{"compound": "molybdenum impurity at the (11-22)[1-100] symmetric tilt boundary in hexagonal close-packed ruthenium", "system": "area per solute atom of 0.95 nm²", "method": "DFT (r2SCAN)", "remark": "this method missed its lab check", "segregation energy from a substitutional site in bulk Ru (negative if bound) (most stable site) [eV]": -0.15}